{"formula": "near-interfacial O_i defect in an a-Al₂O₃/a-InGa₃Zn₂O₈ stack", "case": "0.2 Å inside a-InGa₃Zn₂O₈ from interface 1, coordinated by 1 O (q = +2) or by 2 Ga and 2 Zn (q = -2)", "xc": "hybrid DFT (HSE06)", "remark": "one site in one model; includes a wider rearrangement of the stack; the defect moves or rebonds away from this site; its depth differs with its charge; this method missed its lab check", "effective correlation energy U_eff at charge state 0 [eV]": 0.35}
{"formula": "S-on-O substitution near the interface between an amorphous HfO₂ overlayer and a MoS₂ monolayer", "case": "a-HfO₂ side, 1.2 Å from interface 1, site with 3 Hf nearest neighbors", "xc": "HISS", "remark": "one site in one model; includes a wider rearrangement of the stack; not converged with the cell's size; the same calculation in HSE06 missed its lab check", "effective correlation energy U_eff at charge state +5 [eV]": 0.26, "effective correlation energy U_eff at charge state +4 [eV]": 1.81, "effective correlation energy U_eff at charge state +3 [eV]": -1.61, "effective correlation energy U_eff at charge state +2 [eV]": 1.18}